We ran GGA-PBEsol on AuPd₄Sn(100) surface in C2/m (12.5 Å film) and found that its surface formation energy is 1.64 J m⁻². We ran DFT-LDA on the (10-10) surface of Ti4Nb3Pt2 in P-3m1 (7.7 Å film) (remark: doubtful: it includes the strain energy of another functional's geometry) and found that its surface formation energy is 2.73 J m⁻². When Hg₂La(112̄0) surface in P6/mmm (5.0 Å film) is calculated with GGA-PBEsol, the surface formation energy is 0.93 J m⁻². We ran optB88-vdW on Mo₂Ta₂W(010) surface in Fmm2 (9.1 Å film) (remark: doubtful: it includes the strain energy of another functional's geometry) and found that its surface formation energy is 2.84 J m⁻². When CrIr₂(001) surface in Cmcm (10.6 Å film) is calculated with SCAN+rVV10 (remark: doubtful: it includes the strain energy of another functional's geometry), the surface formation energy is 3.24 J m⁻². We ran r2SCAN meta-GGA on MgNi₄Sc₅(110) surface in P4/mmm (8.9 Å film) and found that its surface formation energy is 1.32 J m⁻². When Sc₆SnZn₅(010) surface in Cmmm (21.3 Å film) is calculated with HSE06 hybrid DFT (remark: doubtful: it includes the strain energy of another functional's geometry), the surface formation energy is 1.52 J m⁻². We ran HISS on AuBiO₂(001) surface in P2₁/m (11.8 Å film) (remark: doubtful: it includes the strain energy of another functional's geometry) and found that its surface formation energy is 0.14 J m⁻². We ran PBEsol+D3(BJ) on AlInPSb(010) surface in Cc (12.7 Å film) (remark: doubtful: it includes the strain energy of another functional's geometry) and found that its surface formation energy is 0.91 J m⁻². When Fe₆Ge₂Si(101̄0) surface in P6̄2m (16.7 Å film) is calculated with HSEsol (remark: doubtful: it includes the strain energy of another functional's geometry), the surface formation energy is 1.54 J m⁻². When Au₂Mg₃Zn₄(010) surface in C2/m (6.4 Å film) is calculated with PET-MAD-S 1.6 (machine-learned potential), the surface formation energy is 1.06 J m⁻². When the (110) surface of TiTa2 in I4/mmm (7.0 Å film) is calculated with vdW-DF-C09, the surface formation energy is 2.66 J m⁻². We ran r2SCAN meta-GGA on the (100) surface of Ti3Zn2Ga in Cmmm (4.0 Å film) and found that its surface formation energy is 1.83 J m⁻². When the (001) surface of Fe2Al in I41/amd (16.7 Å film) is calculated with GGA-PBEsol, the surface formation energy is 1.92 J m⁻². When BMoTa(001) surface in Cmcm (6.3 Å film) is calculated with r2SCAN+rVV10+SOC, the surface formation energy is 3.92 J m⁻². When S₃SnSr₂(001) surface in C2/c (11.9 Å film) is calculated with HSE06 hybrid DFT, the surface formation energy is 0.40 J m⁻². When CoCr(001) surface in Pmma (17.2 Å film) is calculated with r2SCAN+rVV10 (remark: doubtful: it includes the strain energy of another functional's geometry), the surface formation energy is 3.52 J m⁻². When Se₂Y₃(101̄1) surface in R3̄c (11.3 Å film) is calculated with r2SCAN+D3(BJ)-ATM, the surface formation energy is 0.98 J m⁻². We ran GGA-PBEsol on As₂BaFeRh(100) surface in I4̄m2 (7.9 Å film) (remark: doubtful) and found that its surface formation energy is 1.10 J m⁻². When BeS₅Zn₄(100) surface in I4̄m2 (5.6 Å film) is calculated with sX-LDA (remark: doubtful: it includes the strain energy of another functional's geometry), the surface formation energy is 0.70 J m⁻². We ran r2SCAN+SOC on BaIn₂Ir(001) surface in Cmcm (12.1 Å film) (remark: doubtful: it includes the strain energy of another functional's geometry) and found that its surface formation energy is 0.80 J m⁻². We ran r2SCAN meta-GGA on Fe₃MnNi₃Pt(010) surface in Imm2 (9.0 Å film) and found that its surface formation energy is 2.25 J m⁻². We ran r2SCAN+rVV10 on AgAl₅Ni₄(110) surface in P4/mmm (4.1 Å film) and found that its surface formation energy is 1.80 J m⁻². When Mo₃Nb₄V₂(101̄0) surface in P3̄m1 (7.8 Å film) is calculated with r2SCAN meta-GGA, the surface formation energy is 2.84 J m⁻². We ran r2SCAN+SOC on CuNbTe₂(010) surface in P2₁/m (5.7 Å film) (remark: doubtful: it includes the strain energy of another functional's geometry) and found that its surface formation energy is 0.48 J m⁻². We ran r2SCAN meta-GGA on MnRu₂Ta₃(110) surface in P4/mmm (8.6 Å film) and found that its surface formation energy is 2.65 J m⁻². When the (001) surface of AgS2 in Pa-3 (15.3 Å film) is calculated with GGA-PBEsol, the surface formation energy is 0.30 J m⁻². We ran HSE06 hybrid DFT on Ag₈Cu(0001) surface in P3̄1m (13.9 Å film) (remark: doubtful: it includes the strain energy of another functional's geometry) and found that its surface formation energy is 0.80 J m⁻². When Ge₃Ru₄Ti(100) surface in I4/mmm (10.6 Å film) is calculated with HSE06 hybrid DFT (remark: doubtful: it includes the strain energy of another functional's geometry), the surface formation energy is 1.82 J m⁻². We ran vdW-DF3-opt2 on the (001) surface of Mg6Pt5Ag in P2/m (20.5 Å film) (remark: doubtful: it includes the strain energy of another functional's geometry) and found that its surface formation energy is 1.36 J m⁻². We ran optB88-vdW on Ca₂Na₃O₆Ta(001) surface in Fddd (14.6 Å film) (remark: doubtful: it includes the strain energy of another functional's geometry) and found that its surface formation energy is 1.25 J m⁻². When GaIn₄SeTe₄(100) surface in Imm2 (4.3 Å film) is calculated with HSE06 hybrid DFT (remark: doubtful: it includes the strain energy of another functional's geometry), the surface formation energy is 0.21 J m⁻².